First-principles data

HSEsol gives Na₂HgF₄ (No. 12) a calculated E_gap of 4.21 eV.
PBEsol predicts that a thin film exposing the (001) face of PaCl₄ (about 8 Å thick, with bromine in place of the outermost chlorine) (remark: doubtful) has a calculated E_gap of 0.00 eV.
LDA (VWN) gives SnGe₂Te₃ (No. 156) a calculated E_gap of 0.40 eV.
PBEsol gives a thin film exposing the (100) face of ScHf₂Zn₉ (thickness: approx. 8 Å, indexing: ordered cell, substitution: Hg for outermost Zn) a calculated E_gap of 0.00 eV.
HSE06 gives Ba₂SnSb₂ (No. 12) a calculated E_gap of 0.00 eV.
r2SCAN predicts that the (110) surface of FeCoNi4 (Pmm2) (8.0 Å film) has a calculated E_gap of 0.00 eV.
LDA gives the (100) surface of BiSO (I4/mmm) (7.8 Å film) a calculated E_gap of 0.75 eV.
r2SCAN+D3(BJ) gives an ultrathin sheet of Hf₂NbTe₆ (No. 12) (layer number N = 1) a calculated E_gap of 0.00 eV.